First-principles data

Task: estimate the PBE+D3(BJ) result for BiSbCl₈ [Immm, #71] (remark: doubtful: the cell and its end members may not have kept one structure).
Answer: energy relative to the composition-weighted average of SbCl₄ and BiCl₄ in their Cmmm forms -15.19 meV/atom